Calculated properties

[r2SCAN] cubic Y2O3 [Ia-3], substitutional W impurity at the Y site (W_{Y}), on the 8a site with 6 O neighbours at a mean 2.28 Å (remark: the spin is unsure): on-site magnetic moment of W in the +1 charge state, integrated over the PAW sphere = 1.68 μB, on-site magnetic moment of W in the 0 charge state, integrated over the PAW sphere = 2.48 μB, on-site magnetic moment of W in the -1 charge state, integrated over the PAW sphere = 2.13 μB